Formula, System, Theory, Result
"La-substituted GaN in the zinc blende structure, with a La cation site fraction of 25%", "stress-free, one quasi-random Ga36La12N48 cell", r2SCAN+rVV10, unit-cell volume per cation site 26.69 Å3
Ba-doped polar orthorhombic ZrO2 (Pca2₁) with Ba on 3.12% of cation sites and charge-compensating vacancies on 1.56% of O sites, "(001) film at 0% biaxial strain, one quasi-random Zr31BaO63 cell, uniform polarization reversal with oxygen crossing the cation planes, through Pbcm", r2SCAN+rVV10, transition-state cell volume normalized per cation site 33.52 Å3; calculated E_gap (at the transition state) 3.9 eV
tetragonal (P42/nmc) ZrO2 with Mg on 9.38% of the cation sites and compensating vacancies on 4.69% of the O sites, "stress-free, one quasi-random Zr29Mg3O61 cell", r2SCAN+rVV10, unit-cell volume per cation site 33.00 Å3
hexagonal wurtzite Al0.75Sc0.25N with a cation-site Be fraction of 4.17% and an anion-site O fraction of 4.17%, "stress-free, one quasi-random Al34Sc12Be2N46O2 cell", r2SCAN+rVV10, "unit-cell volume per cation site 22.31 Å3; lattice parameter ratio c/a 1.543; average internal cell parameter u, in units of c 0.3902"
Sc-doped polar orthorhombic ZrO2 (Pca2₁) with Sc on 6.25% of cation sites and charge-compensating vacancies on 1.56% of O sites, "(001) film at -2% biaxial strain, one quasi-random Zr30Sc2O63 cell, uniform polarization reversal with the polar and spacer layers swapping roles", r2SCAN+rVV10, transition-state cell volume normalized per cation site 32.96 Å3; calculated E_gap (at the transition state) 4.2 eV
"Ca:ZrO2 in the antipolar Pbca phase, 3.12 cation% Ca, with compensating V_O on 1.56% of O sites", "stress-free, one quasi-random Zr31CaO63 cell", r2SCAN+rVV10, unit-cell volume per cation site 33.84 Å3
w-Al0.75Sc0.25N with 18.8% Si and 6.25% compensating vacancies on the cation sublattice, "stress-free, one quasi-random Al24Sc12Si9N48 cell", r2SCAN+rVV10, "unit-cell volume per cation site 21.81 Å3; lattice parameter ratio c/a 1.503; average internal cell parameter u, in units of c 0.4066"
La-doped polar orthorhombic Hf0.5Zr0.5O2 (Pca2₁) with La on 6.25% of cation sites and charge-compensating vacancies on 1.56% of O sites, "(111) film at -1% biaxial strain, one quasi-random Hf15Zr15La2O63 cell, lowest unconstrained path found for polarization reversal in 32 formula units", r2SCAN+rVV10, transition-state cell volume normalized per cation site 33.56 Å3; calculated E_gap (at the transition state) 4.1 eV
wurtzite GaN co-doped with Ca (8.33% of cation sites) and Ge (8.33% of cation sites), "stress-free, one quasi-random Ga40Ca4Ge4N48 cell, lowest unconstrained path found for polarization reversal in 48 formula units", r2SCAN+rVV10, transition-state cell volume normalized per cation site 23.99 Å3; c/a ratio at the saddle point 1.645; calculated E_gap (at the transition state) 1.8 eV
Mg-doped polar orthorhombic Hf0.5Zr0.5O2 (Pca2₁) with Mg on 3.12% of cation sites and charge-compensating vacancies on 1.56% of O sites, "(111) film at +2% biaxial strain, one quasi-random Zr16Hf15MgO63 cell, uniform polarization reversal through the tetragonal structure", r2SCAN+rVV10, transition-state cell volume normalized per cation site 33.99 Å3; calculated E_gap (at the transition state) 4.5 eV
charge-compensated Ag-doped tetragonal ZrO2 (P42/nmc) with Ag on 6.25% of cation sites and vacancies on 4.69% of O sites, "stress-free, one quasi-random Zr30Ag2O61 cell", r2SCAN+rVV10, unit-cell volume per cation site 33.65 Å3
antipolar orthorhombic (Pbca) HfO2, "clamped to the polar phase's (111) plane at +3% biaxial strain, in its own lowest orientation", r2SCAN+rVV10, unit-cell volume per cation site 34.12 Å3; mean in-plane stress (tensile positive) 11.9 GPa
polar orthorhombic Hf0.5Zr0.5O2 (space group Pca2₁), "clamped to the polar phase's (111) plane at -1% biaxial strain, in its own lowest orientation, one quasi-random Hf16Zr16O64 cell", r2SCAN+rVV10, unit-cell volume per cation site 33.11 Å3; mean in-plane stress (tensile positive) -4.1 GPa
rock salt ZnO with Mg on 50% of the cation sites, "stress-free, one quasi-random Zn24Mg24O48 cell", r2SCAN+rVV10, unit-cell volume per cation site 18.87 Å3
polar orthorhombic (Pca21) ZrO2 with Y on 6.25% of the cation sites and compensating vacancies on 1.56% of the O sites, "clamped to the polar phase's (001) plane at +2% biaxial strain, in its own lowest orientation, one quasi-random Zr30Y2O63 cell", r2SCAN+rVV10, unit-cell volume per cation site 34.98 Å3; mean in-plane stress (tensile positive) 5.6 GPa
Gd-doped wurtzite Al0.75Sc0.25N with Gd on 8.33% of cation sites, "stress-free, one quasi-random Al32Sc12Gd4N48 cell", r2SCAN+rVV10, "unit-cell volume per cation site 23.60 Å3; lattice parameter ratio c/a 1.538; average internal cell parameter u, in units of c 0.3943"